optB88-vdW//rev-vdW-DF2 run on *SiIN(CH3)2 → *N(CH3)2 + *SiI on the Si-terminated (111) facet of C54-TiSi2 (remark: the same calculation in rev-vdW-DF2 missed its lab check) finished: E_a from the adsorbed reactant = 0.57 eV
optB88-vdW//rev-vdW-DF2 run on surface reaction CHCC(CH)CHC_ads → CHCCHC_ads + CHC_ads over Ru(10-15) (remark: the same calculation in rev-vdW-DF2 missed its lab check) finished: E_a from the adsorbed reactant = 0.45 eV
optB88-vdW//rev-vdW-DF2 run on the reaction SiHCH3* → SiCH3* + H* on Si-terminated tetragonal MoSi2(112) (remark: the same calculation in rev-vdW-DF2 missed its lab check) finished: E_a from the adsorbed reactant = 0.65 eV
r2SCAN+rVV10//rev-vdW-DF2 run on the reaction O2* → 2 O* on Ir(111) (remark: the same calculation in rev-vdW-DF2 missed its lab check) finished: E_a from the adsorbed reactant = 0.22 eV, E_TS relative to the gas-phase reactant = -1.32 eV